Simulation summary

| Formula | Symmetry | System | Method | Remark | Result |
|---|---|---|---|---|---|
| ScAl | Pm-3m | free-standing 0.77 nm diameter [111] nanowire, 14 atoms per repeat, as Al7Sc7 | DFT (r2SCAN) | partly reconstructed from the ideal cut; magnetic here, unlike the bulk, perhaps spuriously | largest local magnetic moment on any atom 0.51 Bohr magnetons; minimum local magnetic moment (negative if antiparallel to the largest) -0.50 Bohr magnetons; summed site magnetic moments Σm_i per 14-atom cell 0.33 Bohr magnetons |
| hafnium disilicide | Cmcm, #63 | unsupported nanowire of diameter 0.41 nm with its axis along [001], made, 3 atoms/cell, cell formula HfSi$_2$ | DFT (r2SCAN) | magnetic here, unlike the bulk, perhaps spuriously; functionals differ widely on its moments; another spin state competes | largest local magnetic moment on any atom 0.80 Bohr magnetons; minimum local magnetic moment (negative if antiparallel to the largest) 0.03 Bohr magnetons; summed site magnetic moments Σm_i per 3-atom cell 0.86 Bohr magnetons |